DFT results

- HfO2:La (6.25 cat%) in the monoclinic P21/c phase with compensating V_O on 1.56% of sites, epitaxial constraint: polar phase (111), biaxial strain +3%, orientation of lowest energy for this phase, 1 SQS, Hf30La2O63: LDA (remark: not checked against measurements) shortest axis of the pseudocubic unit cell 4.950 Å, second-longest pseudocubic lattice parameter 5.108 Å, length of the longest pseudocubic cell edge 5.304 Å